- In2O2BrI (P4mm): PBE+D3(BJ) lowest optical phonon at the zone centre (negative if imaginary) -70.28 cm⁻¹
- PdSe (F-43m): PBE energy of formation -0.11 eV per atom